With r2SCAN+rVV10, we obtain for SrRh2 (Fd-3m) a magnetic moment of 0.17 μB per atom. With r2SCAN, we obtain for rhombohedral ordered ScSe0.8S0.2 (R-3m) a formation energy of -1.89 eV per atom.